Computed values

formula	system	functional	remark	result
bulk 2H-WSe₂	Siᵢ diffusion, charge state +2	HSE06 hybrid DFT	this method missed its lab check	migration barrier (within the (0 0 1) plane) 1.12 eV
polar orthorhombic HfO₂	Beᵢ diffusion, charge state +2	RPA+ on HSE06's orbitals	this method missed its lab check	migration barrier (along [0 0 1]) 0.87 eV